Simulation summary

r2SCAN+rVV10 predicts that tris(cyclopentadienyl)lanthanum adsorbed on a full inhibitor layer of aniline (bound by aniline → C6H6N* + ½ H2; 4.5 per nm²), less one molecule per cell, on bare TiN(100) surface (slab cell with a surface area of 1.78 nm²) has a shortest distance from the molecule's La to an inhibitor's C of 3.46 Å, a height of the precursor La atom above the topmost heavy atom of the undisturbed layer of 1.9 Å and a net molecular charge in the adsorbed state (Bader partitioning) of -0.03 e.